Computed values

Within BLYP, orthorhombic ScAlN₂ (space group No. 59) (ε_[100] = +3%, uniaxial) is found to have a volume per atom of 10.5 A^3/atom.

tetragonal TiTa₂Nb₃ (space group No. 123) (ε_[110] = -3%, uniaxial) was studied in HSE, where its calculated bandgap energy equals 0.00 eV.

rhombohedral GaAl₄PSb₄ (space group No. 160) was studied in MS-PBEl, where its volume per atom equals 27.9 A^3/atom.

Cs2Na2Mg4SbAs3 (space group I4mm) (-2.4% biaxial strain in the (001) plane) was studied in r²SCAN, where its static dielectric constant ε_0 equals 11.2.